## Pd5InGe (P4/mmm), Au substituting for Pd (12-fold site), 1 in 20
r2SCAN+D3(BJ)-ATM+SOC results
substitutional energy: 0.1 eV

## Al3B5P5As3 (P3m1), Hg substituting for Al (site 2 of 3), 1 in 9
LDA results
remark: doubtful: it includes the strain energy of another functional's geometry
substitutional energy: 1.5 eV